First-principles data

## ruthenium in P63/mmc, in shear on (10-10) along [-12-10], other stresses relaxed
DFT (r2SCAN) results
strain normal to the shear plane at 1.4% shear strain: 0.0 %
strain normal to the shear plane at 3.5% shear strain: 0.1 %
strain normal to the shear plane at 7% shear strain: 0.6 %
strain normal to the shear plane at 10.5% shear strain: 1.3 %

## amorphous In-Ga mixed oxide with a molar In-to-Ga ratio of 3:1, In atom (bonded to 5 O; 3.47 Å from the defect) at interstitial H (charge -1; as H on metal; nearest metals Ga at 1.5 Å, Ga at 3.0 Å, In at 3.0 Å, Ga at 3.1 Å and Ga at 3.2 Å)
LAK on r2SCAN geometries results
remark: such values missed their lab check, which had only other elements; a learned potential made the glass; usually not the lowest form at this charge
¹¹⁵In quadrupolar coupling constant C_Q: -78 MHz

## aqueous [Fe(NO3)(H2O)5]²⁺ ion, pentagonal bipyramidal, sextet, ligand bound by 2 O; ligand, in any protonation state: nitrate
B3LYP-D4/C-PCM with no outer waters results
shortest Fe–O(ligand) bond length: 2.184 Å
longest bond length from Fe to the ligand's O: 2.199 Å
r_min(Fe–O_water): 2.036 Å
longest Fe–OH2 bond length: 2.145 Å

## Heusler LuCu2In in Fm-3m, r2SCAN structure
DFT (r2SCAN) results
resistivity–mean free path product, constant-λ approximation: 13.7 ×10⁻¹⁶ Ω m²